## reaction Ir(cod)(Cp)* → Ir(Cp)* + cod* on Ir(111) precovered with 5.6 CO per nm², 1.61 nm² cell, cod: 1,5-cyclooctadiene
harmonic transition-state theory on r2SCAN+rVV10//rev-vdW-DF2 results
remark: the same calculation in rev-vdW-DF2 missed its lab check on clean surfaces' barriers; the barrier may be too high, as the path starts above the reactants' lowest state; DFT didn't follow the whole path; may be too fast, as any rise to the separated fragments isn't counted
log10 of the rate constant of the forward reaction in s⁻¹ at 200 °C: -6.1
log10 of the rate constant of the forward reaction in s⁻¹ at 300 °C: -2.8
log10 of the rate constant of the forward reaction in s⁻¹ at 400 °C: -0.4
log10 γ (reaction probability per gas-phase collision with the surface, no blocking by the layer, 300 °C): -8.4

## the reaction cyclo[CCCCHCHCH]* → CCHCHCHCC* on Rh(100)
harmonic transition-state theory on r2SCAN+rVV10//rev-vdW-DF2 results
remark: the same calculation in rev-vdW-DF2 missed its lab check on barriers
log10 of the rate constant of the forward reaction in s⁻¹ at 200 °C: 6.0
log10 of the rate constant of the forward reaction in s⁻¹ at 300 °C: 7.3
log10 of the rate constant of the forward reaction in s⁻¹ at 400 °C: 8.2
decadic logarithm of the backward rate coefficient in s⁻¹ at 300 °C: -7.5

## Ru(acac)3* → Ru(CH3C(O)CHC(CH2)O)(acac)2* + H* step on ruthenium (0001) bearing 23.9 adsorbed B atoms per nm², 1.59 nm² cell, acac: acetylacetonate
harmonic transition-state theory on RPBE//rev-vdW-DF2 results
remark: the surface itself rearranges; the layer rearranges into a lower form than its reference; the search may have missed a lower arrangement of the layer; may be too fast, as any rise to the separated fragments isn't counted; the reactant is unbound in this method, so this means little
log10 of the rate constant of the forward reaction in s⁻¹ at 200 °C: -0.5
log10 of the rate constant of the forward reaction in s⁻¹ at 300 °C: 1.9
log10 of the rate constant of the forward reaction in s⁻¹ at 400 °C: 3.5

## Mo–N(CH3)2 bond scission step Mo((CH3)3CN)2(N(CH3)2)2* → Mo((CH3)3CN)2(N(CH3)2)* + N(CH3)2* on an Mo(110) surface carrying 14.3 Zn atoms nm⁻², A = 1.75 nm²
harmonic transition-state theory on rev-vdW-DF2 results
remark: this method missed its lab check on clean surfaces' barriers; DFT didn't follow the whole path; may be too fast, as any rise to the separated fragments isn't counted
log10 of the rate constant of the forward reaction in s⁻¹ at 200 °C: 6.3
log10 of the rate constant of the forward reaction in s⁻¹ at 300 °C: 7.6
log10 of the rate constant of the forward reaction in s⁻¹ at 400 °C: 8.5
log10 of the reactive sticking coefficient at 300 °C: -5.1